With HSE06, we obtain for a Si dangling bond (backed by two O and one Si) near the interface of SiO2 on Si(110) (1.4 Å into the amorphous SiO2 from interface 1, total charge 0, reaction: Si• + HF → Si-F + H) (remark: one path at one site in one model; the released atom ends up bonded, not free; the climb out of an intermediate well exceeds this barrier; more than one step, with one saddle converged; not checked against measurements) a forward energy barrier of 0.21 eV.